DFT results

compound & symmetry & case & functional & remark & result \\
\hline
CdAsP & I2$_{1}$2$_{1}$2$_{1}$, no. 24 & bands: hse06, direction: fastest, kelvin: 300, field: 100, length: 50, height: 0.3 & ensemble Monte Carlo (on r2SCAN's valleys corrected by HSE06, with an input set by hand) & with an input chosen by hand & mean velocity of electrons over their first 50 nm at 100 kV/cm 1.88 10⁷ cm/s; electron mobility along the field by Monte Carlo 610 cm²/(V s) \\
BaSrZnP2 & Cmc21 & - & ensemble Monte Carlo (on r2SCAN's valleys corrected by HSE06) & - & mean velocity of electrons over their first 50 nm at 100 kV/cm 1.84 10⁷ cm/s; drift velocity of electrons at 100 kV/cm 1.38 10⁷ cm/s \\
ordered CuGa$_{0.5}$Al$_{0.5}$SeS & C2, no. 5 & - & ensemble Monte Carlo (on r2SCAN's valleys corrected by HSE06) & - & mean velocity of electrons over their first 50 nm at 100 kV/cm 2.60 10⁷ cm/s; drift velocity of electrons at 100 kV/cm 1.11 10⁷ cm/s \\
SrZn$_{2}$N$_{2}$ & P$\bar{3}$m1, no. 164 & - & ensemble Monte Carlo (on r2SCAN's valleys corrected by HSE06) & - & mean velocity of electrons over their first 50 nm at 100 kV/cm 2.47 10⁷ cm/s; drift velocity of electrons at 100 kV/cm 2.74 10⁷ cm/s \\
Ag2BeSiSe4 & I-4 & bands: hse06, direction: fastest, kelvin: 300, field: 100, length: 50, mass: 0.27, screening: 0.045 & ensemble Monte Carlo (on r2SCAN's valleys corrected by HSE06, with an input set by hand) & with an input chosen by hand & mean velocity of electrons over their first 50 nm at 100 kV/cm 1.60 10⁷ cm/s; electron mobility along the field by Monte Carlo 310 cm²/(V s) \\
In$_{2}$AlN$_{3}$ & Cmc2$_{1}$, no. 36 & bands: hse06, direction: fastest, kelvin: 300, field: 100, length: 50 & ensemble Monte Carlo (on r2SCAN's valleys corrected by HSE06) & - & mean velocity of electrons over their first 50 nm at 100 kV/cm 2.50 10⁷ cm/s; electron mobility along the field by Monte Carlo 1600 cm²/(V s) \\
CuGaSnSe$_{4}$ & I$\bar{4}$, no. 82 & - & ensemble Monte Carlo (on r2SCAN's valleys corrected by HSE06) & - & mean velocity of electrons over their first 50 nm at 100 kV/cm 1.81 10⁷ cm/s; drift velocity of electrons at 100 kV/cm 0.58 10⁷ cm/s \\
MgZnS2 & Pna21 & bands: hse06, direction: fastest, kelvin: 300, field: 100, length: 50 & ensemble Monte Carlo (on r2SCAN's valleys corrected by HSE06) & - & mean velocity of electrons over their first 50 nm at 100 kV/cm 1.61 10⁷ cm/s; electron mobility along the field by Monte Carlo 360 cm²/(V s) \\